Computed values

Ge1 Si3 V1 W1 (No. 38); r²SCAN; calculated band gap: 0.00 eV
CoNiCuAl3 (P4mm); MACE-MPA-0 (machine-learned potential); volume: 12.2 Å³ per atom
Sr3CaRh8 (Cm); r²SCAN; lattice constant a: 9.368 Å; lattice constant b: 5.408 Å; lattice constant c: 9.357 Å
CaGe2O5 (P-1), Na substituting for Ge (site 1 of 3), 1 in 8; DSH; calculated widest gap near the Fermi level: 4.401 eV; calculated gap between filled and empty levels: 4.401 eV; net spin moment of the cell: 3 μB; largest spin moment on one atom: 0.838 μB
BaSbAs2 (C2/m), neutral C interstitial, 32-atom cell, from the pure elements; HSE (remark: doubtful: it includes the strain energy of another functional's geometry); formation energy: 3.32 eV
SrW4O12 (Im-3m), neutral C interstitial, 34-atom cell; HSE12s (remark: doubtful: the cell's symmetry or starting geometry may have kept it from a lower structure); density of states within about 0.4 eV of the Fermi level: 0.184 states/eV per atom
intermetallic LaNb2Al4(100) (No. 139), 3.5 Å thick; HSE03; calculated band gap: 0.00 eV
intermetallic RhCo4 (No. 139); HSE; calculated band gap: 0.00 eV
intermetallic NbWMn4 (No. 164); r²SCAN (remark: doubtful: it includes the strain energy of another functional's geometry); formation energy: 0.19 eV per atom
MgSn2ZnO4 (Pm), neutral Mg-on-Sn antisite (site 1 of 2), 32-atom cell; RS-DDH; calculated widest gap near the Fermi level: 2.785 eV; calculated gap between filled and empty levels: 2.785 eV
lead cadmium tin selenide PbCdSn2Se4 (No. 10), Br(Se) (next to 1 Cd, 2 Pb and 3 Sn), 1/16 substitution; MACE-MPA-0 (machine-learned potential); substitution energy: -0.28 eV
S2 Sb2 Te1 (No. 160), two-dimensional crystal, 1 layer thick; vdW-DF3-opt2; cleavage energy: 0.39 J/m²
palladium indium antimonide Pd6InSb (No. 139); PET-OMAD-S (machine-learned potential); formation energy: -0.31 eV per atom
ScIr2In (P4/mmm), Ag substituting for Ir, 1 in 16; HSE; density of states within about 0.4 eV of the Fermi level: 0.235 states/eV per atom
iron cobalt boride Fe7CoB4 (No. 38), Cu(Fe) (site 2 of 5), 1/21 substitution; HSE; density of states within about 0.4 eV of the Fermi level: 0.283 states/eV per atom; spin polarisation near the Fermi level: -14.25 %; net spin moment of the cell: 59.12 μB; largest spin moment on one atom: 3.106 μB
palladium niobium selenide PdNb2Se6 (No. 12); r2SCAN+D3(BJ); volume: 22.0 Å³ per atom
intermetallic RuIr2Co (No. 119), Pt(Ru), 20% Pt doping; r2SCAN+rVV10; density of states within about 0.4 eV of the Fermi level: 1.167 states/eV per atom
cesium rubidium lithium antimonide CsRb3Li2Sb2 (No. 6); GGA-PBEsol; calculated band gap: 0.78 eV
SrCaAuSi3 (Fmmm), neutral Ca-on-Sr antisite, 24-atom cell, from the pure elements; r²SCAN; formation energy: 0.04 eV
hafnium titanium chromium carbide Hf2TiCrC4 (No. 12); MACE-MPA-0 (machine-learned potential); lowest optical phonon at the zone centre (negative if imaginary): 98.52 cm⁻¹
intermetallic V2MoAl (No. 131), Cr(Mo), 1/8 substitution; r²SCAN; density of states within about 0.4 eV of the Fermi level: 1.149 states/eV per atom
magnesium ruthenium iridium germanide MgRuIrGe (No. 216), Ca(Mg), 1/8 substitution; optB88-vdW (remark: doubtful: it includes the strain energy of another functional's geometry); substitution energy: 0.57 eV
Au3Cu3Ga (P63/m); PET-OMat-S (machine-learned potential); lowest optical phonon at the zone centre (negative if imaginary): 49.06 cm⁻¹
intermetallic MnFe2Co2Ni7 (No. 123), Al(Co), 1/8 substitution; r²SCAN; density of states within about 0.4 eV of the Fermi level: 0.585 states/eV per atom; spin polarisation near the Fermi level: -47.98 %; net spin moment of the cell: 67.97 μB; largest spin moment on one atom: 3.578 μB